Compound, Space group, Case, Functional, Remark, Result
wurtzite AlN, P63mc, "Li on Al's site next to interstitial H, charge -1, C3v symmetry, atom: the defect's H, with 1 N and 1 Li as neighbours", r2SCAN, -, largest eigenvalue of the on-site force-constant matrix (all other atoms held fixed) 44.8 eV/Å²; self-force constant along the middle principal axis with the rest of the lattice frozen 1.58 eV/Å²; lowest eigenvalue of the single-atom Hessian (all other atoms frozen) 1.56 eV/Å²; harmonic ZPE(H) − ZPE(D) 84 meV
wurtzite gallium nitride, P6₃mc, "As(N)-B(Ga) associate, charge +2, C1 symmetry, atom: the defect's B, with 3 N and 1 As as neighbours", r2SCAN, -, largest eigenvalue of the on-site force-constant matrix (all other atoms held fixed) 24.9 eV/Å²; self-force constant along the middle principal axis with the rest of the lattice frozen 24.7 eV/Å²; lowest eigenvalue of the single-atom Hessian (all other atoms frozen) 12.8 eV/Å²
hafnium oxide, Pca2₁, "La(Hf)-N(O) associate, charge 0, at a 4-fold site of O, C1 symmetry, atom: the defect's N, with 1 O, 3 Hf and 1 La as neighbours", r2SCAN, the structure may be metastable in r2SCAN, largest eigenvalue of the on-site force-constant matrix (all other atoms held fixed) 25.7 eV/Å²; self-force constant along the middle principal axis with the rest of the lattice frozen 20.1 eV/Å²; lowest eigenvalue of the single-atom Hessian (all other atoms frozen) 10.1 eV/Å²
bixbyite yttrium oxide, -, "Si(Y)-Zr(Y) associate, charge -1, C1 symmetry, atom: the defect's Si, with 2 O as neighbours", r2SCAN, -, largest eigenvalue of the on-site force-constant matrix (all other atoms held fixed) 24.6 eV/Å²; self-force constant along the middle principal axis with the rest of the lattice frozen 17.9 eV/Å²; lowest eigenvalue of the single-atom Hessian (all other atoms frozen) 4.72 eV/Å²